crystal, case, method, remark, result
reaction Si2H6* → 2 SiH3* on Si-terminated tetragonal MoSi2(112) precovered with 4.0 N(CH3)2 per nm², surface cell area 1.24 nm², harmonic transition-state theory on RPBE//rev-vdW-DF2, "an adsorbed state may be short-lived; the barrier may be too high, as the path starts above the reactants' lowest state", "log10 k_b (s⁻¹ per site, unit coverages) at 300 °C -3.4"
reaction Hf(MeCp)2(NH)* → Hf(MeCp)(NH)* + (MeCp)* on Hf/N-terminated HfN(100), -, harmonic transition-state theory on optB88-vdW//rev-vdW-DF2, the same calculation in rev-vdW-DF2 missed its lab check on barriers, "log10 k_b (s⁻¹ per site, unit coverages) at 300 °C 8.8"
the reaction Si3H8* → SiH3SiH2SiH2* + H* on Si-terminated PtSi(011) (axes b < a < c) precovered with 5.1 F per nm², 1.58 nm² cell, harmonic transition-state theory on RPBE//rev-vdW-DF2, -, "log10 k_b (s⁻¹ per site, unit coverages) at 300 °C 8.1"
the reaction SiHBr3* → SiHBr2* + Br* on Si-terminated ZrSi2(021) (axes c < a < b), -, harmonic transition-state theory on RPBE//rev-vdW-DF2, the saddle is mainly another motion than the bond's breaking, "log10 k_b (s⁻¹ per site, unit coverages) at 300 °C -2.4; log10 of the reactive sticking coefficient at 300 °C -10.2"
elementary step N2H4* → NH2NH* + H* on (CH3)3CN-covered Mo(321) with 3.0 preadsorbed (CH3)3CN per nm², surface cell area 1.67 nm², harmonic transition-state theory on r²SCAN+rVV10//rev-vdW-DF2, the same calculation in rev-vdW-DF2 missed its lab check on clean surfaces' barriers; the layer rearranges into a lower form than its reference; the layer has a lower arrangement that the search missed; the search may have missed a lower arrangement of the layer, "log10 k_b (s⁻¹ per site, unit coverages) at 300 °C -1.2"
bond scission in SiH3CH3* to give CH3* and SiH3* on Si-terminated TaSi2(10-12) with a pre-existing Br adlayer of 7.9 atoms per nm², surface cell area 1.53 nm², harmonic transition-state theory on RPBE//rev-vdW-DF2, "the surface itself rearranges; an adsorbed state may be short-lived; the layer has a lower arrangement that the search missed; the layer rearranges into a higher form than its reference, and a lower one may exist; may include a further rebuilding of the surface", "log10 k_b (s⁻¹ per site, unit coverages) at 300 °C -6.1"
reaction Ru(cymene)(tmm)* + O* → Ru(cyclo[C(C(CH3)2)CHCHC(CH3)CHCH])(tmm)* + OH* on Ru(0001), "cymene: p-cymene, tmm: trimethylenemethane", harmonic transition-state theory on r²SCAN+rVV10//rev-vdW-DF2, "the same calculation in rev-vdW-DF2 missed its lab check on barriers; an adsorbate's ring lies on the surface, and has nearly left its metal; only an estimate, as no saddle converged", "log10 k_b (s⁻¹ per site, unit coverages) at 300 °C -22.2"
reaction Ni(dmap)2* → Ni(dmap)* + dmap* on Ni/Si-terminated NiSi(111) precovered with 13.0 Si per nm², "1.54 nm² cell, dmap: 1-dimethylamino-2-propoxide", harmonic transition-state theory on RPBE//rev-vdW-DF2, the surface itself rearranges; the search may have missed a lower arrangement of the layer, "log10 k_b (s⁻¹ per site, unit coverages) at 300 °C -17.8"